BaNb₂V₂O₁₁ (space group R3̄m) was studied in r²SCAN, where its nearest neighbours (V–O) equals 1.64 Å, its nearest neighbours (Nb–O) equals 1.90 Å and its nearest neighbours (Ba–O) equals 2.82 Å. GdInI₆ (space group C2) was studied in r2SCAN+rVV10, where its nearest neighbours (In–I) equals 2.93 Å and its nearest neighbours (Gd–I) equals 3.05 Å. Within r2SCAN+rVV10, Nd₂Te₅ (space group Cmcm) is found to have a nearest neighbours (Te–Te) of 3.12 Å and a nearest neighbours (Nd–Te) of 3.24 Å. RaCl4 (space group C2/m) was studied in r2SCAN+rVV10, where its nearest neighbours (Cl–Cl) equals 2.10 Å and its nearest neighbours (Ra–Cl) equals 3.18 Å. Sc5AsTe5 (space group C2/m) was studied in r2SCAN+rVV10, where its nearest neighbours (Sc–As) equals 2.68 Å and its nearest neighbours (Sc–Te) equals 2.85 Å. Within r²SCAN, Sr₆CaSn(BO₃)₆ (space group R3̄) is found to have a nearest neighbours (B–O) of 1.36 Å, a nearest neighbours (Sn–O) of 2.05 Å, a nearest neighbours (Ca–O) of 2.36 Å and a nearest neighbours (Sr–O) of 2.50 Å. Within r²SCAN, orthorhombic Sr₂SiO₄ is found to have a nearest neighbours (Si–O) of 1.62 Å and a nearest neighbours (Sr–O) of 2.39 Å. Within r2SCAN+rVV10, Ag2PtBr8 (space group C2/m) is found to have a nearest neighbours (Br–Br) of 2.43 Å, a nearest neighbours (Pt–Br) of 2.48 Å and a nearest neighbours (Ag–Br) of 2.59 Å. Ba₃Pd₂₀O₄₀ (space group Cm) was studied in r²SCAN, where its nearest neighbours (Pd–O) equals 1.97 Å and its nearest neighbours (Ba–O) equals 2.72 Å. Zr5Pd9P7 (space group Amm2) was studied in r²SCAN, where its nearest neighbours (Pd–P) equals 2.40 Å and its nearest neighbours (Zr–P) equals 2.60 Å. Within r²SCAN, Cu2CdSiS4 (space group Pmn21) is found to have a nearest neighbours (Si–S) of 2.14 Å, a nearest neighbours (Cu–S) of 2.29 Å and a nearest neighbours (Cd–S) of 2.54 Å. Within r2SCAN+rVV10, PdTe₅ (space group P2/m) is found to have a nearest neighbours (Pd–Te) of 2.70 Å and a nearest neighbours (Te–Te) of 2.84 Å. BaNb₄O₆ (space group P4/mmm) was studied in r²SCAN, where its nearest neighbours (Nb–O) equals 2.08 Å and its nearest neighbours (Ba–O) equals 2.89 Å. Within r²SCAN, Cu2FeSnS4 (space group P-42m) is found to have a nearest neighbours (Cu–S) of 2.30 Å, a nearest neighbours (Fe–S) of 2.31 Å and a nearest neighbours (Sn–S) of 2.45 Å. Within r2SCAN+U, Cr₂SiO₄ (space group Fddd) is found to have a nearest neighbours (Si–O) of 1.63 Å and a nearest neighbours (Cr–O) of 2.00 Å. Within r²SCAN, 2H-AgNiO₂ (space group P6₃/mmc) is found to have a nearest neighbours (Ni–O) of 1.95 Å and a nearest neighbours (Ag–O) of 2.08 Å. Within r²SCAN, YPt₂B₂C (space group I4/mmm) is found to have a nearest neighbours (B–C) of 1.47 Å, a nearest neighbours (Pt–B) of 2.25 Å and a nearest neighbours (Y–C) of 2.67 Å. EuGa₂I₆ (space group R3) was studied in r2SCAN+rVV10, where its nearest neighbours (Ga–Ga) equals 2.39 Å, its nearest neighbours (Ga–I) equals 2.61 Å and its nearest neighbours (Eu–I) equals 3.27 Å. Ba₂Si₅N₈ (space group Pmn2₁) was studied in r²SCAN, where its nearest neighbours (Si–N) equals 1.66 Å and its nearest neighbours (Ba–N) equals 2.69 Å. CaRhB (space group P4/nmm) was studied in r2SCAN+rVV10, where its nearest neighbours (Rh–B) equals 2.12 Å and its nearest neighbours (Ca–Rh) equals 3.04 Å. Bi₂OSCl₂ (space group Pmc2₁) was studied in r2SCAN+rVV10, where its nearest neighbours (Bi–O) equals 2.18 Å, its nearest neighbours (Bi–S) equals 2.64 Å and its nearest neighbours (Bi–Cl) equals 2.82 Å. BaSrCu₃ (space group P3m1) was studied in r2SCAN+rVV10, where its nearest neighbours (Cu–Cu) equals 2.46 Å, its nearest neighbours (Sr–Cu) equals 2.89 Å and its nearest neighbours (Ba–Cu) equals 3.05 Å. 3R-NbSe₂ was studied in r2SCAN+rVV10, where its nearest neighbours (Nb–Se) equals 2.61 Å. Within r2SCAN+U, Fe₅O₇ (space group Cm) is found to have a nearest neighbours (Fe–O) of 1.90 Å. Within r2SCAN+U, NiTa2O6 (space group P42/mnm) is found to have a nearest neighbours (Ta–O) of 1.97 Å and a nearest neighbours (Ni–O) of 2.07 Å. Within r2SCAN+rVV10, CeOI2 (space group R3m) is found to have a nearest neighbours (Ce–O) of 2.27 Å and a nearest neighbours (Ce–I) of 3.27 Å. Within r²SCAN, CaCu5-type YCu₅ (space group P6/mmm) is found to have a nearest neighbours (Cu–Cu) of 2.48 Å and a nearest neighbours (Y–Cu) of 2.89 Å. Within r2SCAN+rVV10, PtTeSe4 (space group C2/m) is found to have a nearest neighbours (Pt–Se) of 2.54 Å and a nearest neighbours (Te–Se) of 2.79 Å. Within r²SCAN, Ca₂Hf₃O₈ (space group C2/m) is found to have a nearest neighbours (Hf–O) of 2.03 Å and a nearest neighbours (Ca–O) of 2.34 Å. Within r2SCAN+U, CrF₂ (space group P2₁/c) is found to have a nearest neighbours (Cr–F) of 1.98 Å. Within r²SCAN, ordered In₁.₅Ga₀.₅O₃ (space group Ia3̄) is found to have a nearest neighbours (Ga–O) of 2.03 Å and a nearest neighbours (In–O) of 2.13 Å. Within r²SCAN, Ba₂Cu₃O₅ (space group Cmmm) is found to have a nearest neighbours (Cu–O) of 1.88 Å and a nearest neighbours (Ba–O) of 2.77 Å.